Computed values

We ran HISS on Ag2Cu4BiAsSe8 (space group Amm2) and found that its AgCu<sub>2</sub>AsSe<sub>4</sub>–AgCu<sub>2</sub>BiSe<sub>4</sub> mixing energy (I-42m endmembers as reference) is 8.159 meV per atom.